Computed values

Q: What does r2SCAN give for LiScSiO4 (Pnma, no. 62)?
A: The hole self-trapping energy is 0.81 eV and the depth of the self-trapped hole's level is 2.14 eV.

Task: estimate the r2SCAN result for RbTlO2 (R-3m, no. 166).
Answer: hole self-trapping energy 0.21 eV and depth of the self-trapped hole's level 0.63 eV

Task: estimate the r2SCAN result for cubic RbTaO3.
Answer: hole self-trapping energy 0.40 eV and depth of the self-trapped hole's level 1.42 eV

Q: What does r2SCAN give for smithsonite (ZnCO3)?
A: The hole self-trapping energy is 0.37 eV and the depth of the self-trapped hole's level is 1.17 eV.

Task: estimate the r2SCAN result for RbTaWO6 (Ima2, no. 46).
Answer: hole self-trapping energy 0.83 eV and depth of the self-trapped hole's level 2.20 eV

Q: What does r2SCAN give for TlSbF6 (R-3, no. 148)?
A: The hole self-trapping energy is 1.25 eV, the depth of the self-trapped hole's level is 2.98 eV and the hole hopping barrier is 0.41 eV.

Task: estimate the r2SCAN result for xenotime-type ScPO4.
Answer: hole self-trapping energy 0.40 eV and depth of the self-trapped hole's level 1.36 eV

Q: What does r2SCAN give for β-Li5AlO4?
A: The hole self-trapping energy is 0.93 eV and the depth of the self-trapped hole's level is 2.34 eV.

Q: What does r2SCAN give for KTeF5 (Pnma, no. 62)?
A: The hole self-trapping energy is 1.47 eV and the depth of the self-trapped hole's level is 3.49 eV.

Q: What does r2SCAN give for Li2CaO2 (P-3m1, no. 164)?
A: The hole self-trapping energy is 0.41 eV and the depth of the self-trapped hole's level is 1.65 eV.

Q: What does r2SCAN give for Li2AlON (P63mc, no. 186)?
A: The hole self-trapping energy is 0.43 eV and the depth of the self-trapped hole's level is 1.46 eV.

Task: estimate the r2SCAN result for Li2MgOF2 (I4/mmm, no. 139).
Answer: hole self-trapping energy 0.84 eV and depth of the self-trapped hole's level 2.30 eV

Task: estimate the r2SCAN result for CsLiWO4 (I-4, no. 82).
Answer: hole self-trapping energy 0.73 eV and depth of the self-trapped hole's level 1.55 eV

Task: estimate the r2SCAN result for LaYAl2O6 (Pmn21, no. 31).
Answer: hole self-trapping energy 0.50 eV and depth of the self-trapped hole's level 1.45 eV

Q: What does r²SCAN+rVV10 give for Si(HPO3)2 (P-3, no. 147)?
A: The hole self-trapping energy is 0.63 eV and the depth of the self-trapped hole's level is 2.05 eV.

Q: What does r2SCAN give for CsReO4 (I41/a)?
A: The hole self-trapping energy is 0.85 eV and the depth of the self-trapped hole's level is 2.46 eV.